Calculated properties

Task: estimate the r²SCAN+rVV10 result for an individual Y atom on the (111) surface of Ir (remark: this method missed its lab check on metal adatoms).
Answer: adatom binding energy relative to the free atom (negative = bound) -6.941 eV

Q: What does r2SCAN give for a complex of phosphorus at the germanium position and phosphorus at the silicon position (P_{Ge}–P_{Si}) in zincblende Si0.5Ge0.5 in F-43m (an ordered alloy, charge 0, C3v symmetry, local vibrational mode: the only one, 2-fold degenerate)?
A: The harmonic vibrational wavenumber is 476 cm⁻¹ and the ω_harm (64-site cell, 1 k-point) is 462 cm⁻¹.